compound; space group; method; absorption cross section per unit volume of a small sphere in water from 400 to 700 nm [μm²/μm³]; absorption cross section per unit volume of a small sphere in water from 700 to 1350 nm [μm²/μm³]
cubic RhCuZn2; Fm-3m; r2SCAN meta-GGA; 27; 5.7